First-principles data

According to HSE06, Cl4F2SnTl2 [C2/m, #12] ((001) plane strained biaxially by -1%) has a calculated lowest direct band-gap energy E_dir of 4.479 eV.
At the HSEsol level, Be2Mg3Se2Te3 [R3m, #160] (in the unit cell of Be2Cd3Se2Te3) shows a calculated lowest direct band-gap energy E_dir of 2.083 eV.
At the r2SCAN+D3(BJ) level, C22H10Cl4N2 [P-1] shows a calculated lowest direct band-gap energy E_dir of 1.494 eV.
At the HSE06 level, InPS3Se [P1, #1] shows a calculated lowest direct band-gap energy E_dir of 3.385 eV, a Voigt–Reuss–Hill shear modulus of 12.25 GPa, a VRH-averaged elastic modulus E of 30.28 GPa, a polycrystalline Poisson's ratio ν (Hill average) of 0.236, a v_L (polycrystal) of 3.232 km s⁻¹ and a shear sound speed (polycrystalline) of 1.901 km s⁻¹.
At the HSE06 level, Mg2FeH6 [Fm-3m] shows a calculated lowest direct band-gap energy E_dir of 4.244 eV.
At the r2SCAN+D3(BJ) level, MoSeTe [P63mc, #186] shows a calculated lowest direct band-gap energy E_dir of 1.315 eV.
At the SOGGA11 level, HfSe6SnZr [R-3, #148] shows a calculated lowest direct band-gap energy E_dir of 0.710 eV.
According to CAM-B3LYP, tetragonal CaO3Ti perovskite (+1.5% strain along [110], no Poisson relaxation) has a calculated lowest direct band-gap energy E_dir of 6.856 eV. Experiment gives unstrained CaO3Ti (orthorhombic perovskite, Pnma) a smallest direct gap of 3.5 eV (Gamma-Gamma, approximate).
At the PBEsol+D3(BJ) level, HP3-S2Si (+2.4% shear, axes [110] and [001]) shows a calculated lowest direct band-gap energy E_dir of 2.560 eV.
At the r2SCAN+rVV10 level, Pt2S2Se4Zr [P3m1, #156] shows a calculated lowest direct band-gap energy E_dir of 0.889 eV.
At the HSE06+D3 level, C34H44 [P-1, #2] (at 3 GPa) shows a calculated lowest direct band-gap energy E_dir of 1.941 eV.
According to GW (G0W0@HSE06), RbScTe2 [P63/mmc, #194] has a calculated lowest direct band-gap energy E_dir of 2.783 eV.